Calculated properties

compound; symmetry; theory; minimum optical phonon frequency ω_min at the Γ point (imaginary modes negative) [cm⁻¹]
Li2HfBr6; P-31m; r2SCAN+D3(BJ); 62.75
Pb2GeCdTe4; Cmmm; PET-OMat-S (machine-learned potential); -63.72